Simulation summary

Calculations on Cu3Zn5 (No. 65) with r2SCAN yield an imaginary part of the interband dielectric function at 0.5 eV of 17, an imaginary part of the interband dielectric function at 0.75 eV of 3.7, an imaginary part of the interband dielectric function at 1 eV of 1.5, an imaginary part of the interband dielectric function at 1.25 eV of 0.89, an imaginary part of the interband dielectric function at 1.5 eV of 0.69 and an imaginary part of the interband dielectric function at 2 eV of 6.9.

Calculations on CoNiP (No. 62) with r2SCAN yield a closest Ni–P contact distance of 2.13 Å and a closest Co–P contact distance of 2.23 Å.